Calculated properties

- pristine Cu(111), reaction HfCpCl3 → Hf(C5H5)Cl2* + Cl* (HfCpCl3 = trichloro(cyclopentadienyl)hafnium) at a full inhibitor layer of butanethiol (bound by BuSH → C4H9S* + ½ H2; 6.1 per nm²), A = 1.48 nm², P = 10 Pa: transition-state theory on rev-vdW-DF2//r2SCAN+rVV10 (remark: not checked against measurements; a surface atom is drawn up, over an unknown barrier; from a constrained structure, not a true saddle; its electronic state is in doubt; the final products' energy is unknown; with estimated vibrations) log10 of the net rate per site in s⁻¹, ignoring competing reactions (150 °C) -42.1, log10 of the net rate per site in s⁻¹, ignoring competing reactions (250 °C) -34.3, log10 of the net rate per site in s⁻¹, ignoring competing reactions (350 °C) -29.0
- amorphous Ta₂O₅ with 4.7 OH per 100 Å² of surface, reaction [C6H5N]H* + Ru(EtCp)2 → [C6H5N]Ru(EtCp)* + EtCpH (Ru(EtCp)2 = bis(ethylcyclopentadienyl)ruthenium) at a full inhibitor layer of aniline (bound by aniline + OH* → C6H6N* + H2O; 3.9 per nm²), less one molecule per cell,, A = 1.27 nm², P = 10 Pa: transition-state theory on r2SCAN+rVV10 (remark: not checked against measurements; crowded by its periodic images; one patch of a glass that a learned potential made; the slab has a lower form; with estimated vibrations) log10 of the net rate per site in s⁻¹, ignoring competing reactions (150 °C) -25.9, log10 of the net rate per site in s⁻¹, ignoring competing reactions (250 °C) -21.4, log10 of the net rate per site in s⁻¹, ignoring competing reactions (350 °C) -18.3
- amorphous HfO2 with 6.7 OH per nm², reaction [CH3S]* + Hf(NMe2)4 → NMe2* + [CH3S]Hf(NMe2)3 (Hf(NMe2)4 = tetrakis(dimethylamido)hafnium) at a full inhibitor layer of methanethiol (bound by MeSH + OH* → CH3S* + H2O; 3.3 per nm²), less one molecule per cell,, 1.19 nm² cell, gas at 10 Pa: transition-state theory on optB88-vdW//r2SCAN+rVV10 (remark: not checked against measurements; from a constrained structure, not a true saddle; in the adsorbed product the ligand only bridges to the surface; one patch of a glass that a learned potential made; the products lie above the transition state; with estimated vibrations) log10 of the net rate per site in s⁻¹, ignoring competing reactions (150 °C) -1.1, log10 of the net rate per site in s⁻¹, ignoring competing reactions (250 °C) 0.8, log10 of the net rate per site in s⁻¹, ignoring competing reactions (350 °C) 1.1
- bare Ru(0001), reaction [C4H7O]* + Ru(PhEt)(Et-chd) → [C4H7O]Ru(PhEt)* + Et-chd (Ru(PhEt)(Et-chd) = (1-ethyl-1,4-cyclohexadiene)(ethylbenzene)ruthenium) at a full inhibitor layer of butanal (bound by butanal → C4H7O* + ½ H2; 3.8 per nm²), 1.57 nm² cell, gas at 10 Pa: transition-state theory on r2SCAN+rVV10 (remark: not checked against measurements; from a constrained structure, not a true saddle; with estimated vibrations) log10 of the net rate per site in s⁻¹, ignoring competing reactions (150 °C) -15.3, log10 of the net rate per site in s⁻¹, ignoring competing reactions (250 °C) -12.5, log10 of the net rate per site in s⁻¹, ignoring competing reactions (350 °C) -10.5
- amorphous SiO2 with 4.1 OH per nm², reaction Si(OH)(OtBu)3 → C12H27O4Si* + H* (by O-H scission, opening one of the surface's Si-O bonds; Si(OH)(OtBu)3 = tris(tert-butoxy)(hydroxy)silane), 1.45 nm² cell, gas at 10 Pa: transition-state theory on r2SCAN+rVV10 (remark: this method missed its lab check on sticking probabilities; one patch of a glass that a learned potential made; the product can fall back, so it assumes a further step that takes 1 s; the slab has a lower form) log10 of the net rate per site in s⁻¹, ignoring competing reactions (150 °C) -1.6, log10 of the net rate per site in s⁻¹, ignoring competing reactions (250 °C) -2.0, log10 of the net rate per site in s⁻¹, ignoring competing reactions (350 °C) -4.3, log10 of the net rate per site in s⁻¹, ignoring competing reactions (450 °C) -5.9
- amorphous TiO₂ with 4.1 OH per 100 Å² of surface, reaction [C6H6N]* + Ti(NMe2)4 → NMe2* + [C6H6N]Ti(NMe2)3 (Ti(NMe2)4 = tetrakis(dimethylamido)titanium) at a full inhibitor layer of aniline (bound by aniline + OH* → C6H6N* + H2O; 2.7 per nm²), less one molecule per cell,, A = 1.46 nm², P = 10 Pa: transition-state theory on rev-vdW-DF2//r2SCAN+rVV10 (remark: not checked against measurements; no saddle was found; one patch of a glass that a learned potential made; the products lie above the transition state; with estimated vibrations) log10 of the net rate per site in s⁻¹, ignoring competing reactions (150 °C) 3.5, log10 of the net rate per site in s⁻¹, ignoring competing reactions (250 °C) 2.9, log10 of the net rate per site in s⁻¹, ignoring competing reactions (350 °C) 1.9
- bare W(110), reaction Hf(NMe2)4 → C8H23HfN4* + H* (by C-H scission; Hf(NMe2)4 = tetrakis(dimethylamido)hafnium) at a full inhibitor layer of 1-hexyne (bound by BuCCH → C6H9* + ½ H2; 5.4 per nm²), 1.48 nm² cell, gas at 10 Pa: transition-state theory on rev-vdW-DF2//r2SCAN+rVV10 (remark: not checked against measurements; from a constrained structure, not a true saddle; the final products' energy is unknown; with estimated vibrations) log10 of the net rate per site in s⁻¹, ignoring competing reactions (150 °C) -59.7, log10 of the net rate per site in s⁻¹, ignoring competing reactions (250 °C) -49.6, log10 of the net rate per site in s⁻¹, ignoring competing reactions (350 °C) -42.7
- native cobalt oxide, modelled as wurtzite CoO(0001) with 5.7 bridging OH/nm², reaction MoCl5 → MoCl4* + Cl* at a full inhibitor layer of butanethiol (bound by BuSH + OH* → C4H9S* + H2O; 5.7 per nm²), A = 1.40 nm², P = 10 Pa: transition-state theory on r2SCAN+rVV10 (remark: not checked against measurements; a higher saddle may lie on the way; a surface atom is drawn up, over an unknown barrier; from a constrained structure, not a true saddle; its electronic state is in doubt; other bonds change too; the product can fall back, so it assumes a further step that takes 1 s; the top may be a constrained point on the way into the layer; with estimated vibrations) log10 of the net rate per site in s⁻¹, ignoring competing reactions (250 °C) -14.3, log10 of the net rate per site in s⁻¹, ignoring competing reactions (400 °C) -11.2, log10 of the net rate per site in s⁻¹, ignoring competing reactions (550 °C) -10.7
- a-Al₂O₃ (7.2 OH/nm²) after the reaction O-H* + Mo(NtBu)2(NMe2)2 → O-Mo(NtBu)2(NMe2)* + HNMe2, reaction Mo(NtBu)2(NMe2)* + H2 → MoH(NtBu)2* + HNMe2, A = 2.22 nm², P = 10 Pa: transition-state theory on rev-vdW-DF2//r2SCAN+rVV10 (remark: not checked against measurements; one patch of a glass that a learned potential made; the precursor's own reaction is doubtful; the slab has a lower form) log10 of the net rate per site in s⁻¹, ignoring competing reactions (150 °C) -12.8, log10 of the net rate per site in s⁻¹, ignoring competing reactions (250 °C) -9.9, log10 of the net rate per site in s⁻¹, ignoring competing reactions (350 °C) -7.9, log10 of the net rate per site in s⁻¹, ignoring competing reactions (450 °C) -6.5
- bare TiN(100) slab, reaction Ru(tmm)(CO)3 → Ru(tmm)(CO)2* + CO* (Ru(tmm)(CO)3 = tricarbonyl(trimethylenemethane)ruthenium) at a full inhibitor layer of aniline (bound by aniline → C6H6N* + ½ H2; 4.5 per nm²), less one molecule per cell,, A = 1.78 nm², P = 10 Pa: transition-state theory on optB88-vdW//r2SCAN+rVV10 (remark: not checked against measurements; from a constrained structure, not a true saddle; the product can fall back, so it assumes a further step that takes 1 s; with estimated vibrations) log10 of the net rate per site in s⁻¹, ignoring competing reactions (150 °C) -13.2, log10 of the net rate per site in s⁻¹, ignoring competing reactions (250 °C) -13.3, log10 of the net rate per site in s⁻¹, ignoring competing reactions (350 °C) -13.3
- pristine Mo(110), reaction Hf(MeCp)2Me(OMe) → Hf(MeCp)2Me* + OMe* (Hf(MeCp)2Me(OMe) = methoxo(methyl)bis(methylcyclopentadienyl)hafnium), A = 1.12 nm², P = 10 Pa: transition-state theory on r2SCAN+rVV10 (remark: this method missed its lab check on sticking probabilities; a higher saddle may lie on the way; crowded by its periodic images; other bonds change too; the adsorbed molecule has a nearly broken bond; the product can fall back, so it assumes a further step that takes 1 s) log10 of the net rate per site in s⁻¹, ignoring competing reactions (150 °C) 3.7, log10 of the net rate per site in s⁻¹, ignoring competing reactions (250 °C) 3.4, log10 of the net rate per site in s⁻¹, ignoring competing reactions (350 °C) 3.0, log10 of the net rate per site in s⁻¹, ignoring competing reactions (450 °C) 2.8
- bare Si(100), with buckled dimers (p(2×2)), reaction SiH3Me → SiH2Me* + H* (SiH3Me = methylsilane), 1.18 nm² cell, gas at 10 Pa: transition-state theory on HSE06-D3(BJ)//r2SCAN+rVV10 (remark: r2SCAN+rVV10 missed its lab check on sticking probabilities; a lower path may exist) log10 of the net rate per site in s⁻¹, ignoring competing reactions (150 °C) 4.5, log10 of the net rate per site in s⁻¹, ignoring competing reactions (250 °C) 4.1, log10 of the net rate per site in s⁻¹, ignoring competing reactions (350 °C) 3.7, log10 of the net rate per site in s⁻¹, ignoring competing reactions (450 °C) 3.3
- non-crystalline Si₃N₄ with 4.3 surface NH₂ and 4.3 surface NH per square nanometer, reaction [C4H7O2]* + Hf(NMe2)4 → NMe2* + [C4H7O2]Hf(NMe2)3 (Hf(NMe2)4 = tetrakis(dimethylamido)hafnium) at a full inhibitor layer of butanoic acid (bound by nPrCOOH + NH2* → C4H7O2* + NH3; 4.3 per nm²), A = 1.16 nm², P = 10 Pa: transition-state theory on HSE06-D3(BJ)//r2SCAN+rVV10 (remark: not checked against measurements; from a constrained structure, not a true saddle; its edge-sharing tetrahedra may be unusually reactive; one patch of a glass that a learned potential made; the final products' energy is unknown; the slab has a lower form; with estimated vibrations) log10 of the net rate per site in s⁻¹, ignoring competing reactions (150 °C) -59.0, log10 of the net rate per site in s⁻¹, ignoring competing reactions (250 °C) -49.0, log10 of the net rate per site in s⁻¹, ignoring competing reactions (350 °C) -42.2
- W native oxide, modeled as a-WO₃ with 4.1 OH/nm², reaction O-H* + HfCl4 → O-HfCl3* + HCl at a full inhibitor layer of (dimethylamino)trimethylsilane (bound by SiMe3(NMe2) + H* → SiC3H9* + C2H7N; 2.7 per nm²), less one molecule per cell,, A = 1.46 nm², P = 10 Pa: transition-state theory on rev-vdW-DF2//r2SCAN+rVV10 (remark: not checked against measurements; from a constrained structure, not a true saddle; one patch of a glass that a learned potential made; with estimated vibrations) log10 of the net rate per site in s⁻¹, ignoring competing reactions (150 °C) -9.4, log10 of the net rate per site in s⁻¹, ignoring competing reactions (250 °C) -7.8, log10 of the net rate per site in s⁻¹, ignoring competing reactions (350 °C) -6.7
- clean (001) surface of C54-TiSi₂, reaction MoO2(acac)2 → MoO(acac)2* + O* (with further changes of bonds; MoO2(acac)2 = bis(acetylacetonato)dioxomolybdenum), A = 1.57 nm², P = 10 Pa: transition-state theory on r2SCAN+rVV10 (remark: this method missed its lab check on sticking probabilities; a higher saddle may lie on the way; includes a rearrangement of the surface; other bonds change too; the slab has a lower form) log10 of the net rate per site in s⁻¹, ignoring competing reactions (150 °C) 4.2, log10 of the net rate per site in s⁻¹, ignoring competing reactions (250 °C) 4.1, log10 of the net rate per site in s⁻¹, ignoring competing reactions (350 °C) 4.1, log10 of the net rate per site in s⁻¹, ignoring competing reactions (450 °C) 4.0
- Cu₂O(100) with 5.6 bridging OH/nm² (model of native copper oxide), reaction Ru(EtCp)2 → C14H17Ru* + H* (by C-H scission, and then H2O leaves to the gas; Ru(EtCp)2 = bis(ethylcyclopentadienyl)ruthenium) at a full inhibitor layer of aniline (bound by aniline + OH* → C6H6N* + H2O; 4.2 per nm²), less one molecule per cell,, A = 1.43 nm², P = 10 Pa: transition-state theory on optB88-vdW//r2SCAN+rVV10 (remark: not checked against measurements; an unconfirmed saddle; with estimated vibrations) log10 of the net rate per site in s⁻¹, ignoring competing reactions (150 °C) -11.9, log10 of the net rate per site in s⁻¹, ignoring competing reactions (250 °C) -9.1, log10 of the net rate per site in s⁻¹, ignoring competing reactions (350 °C) -7.2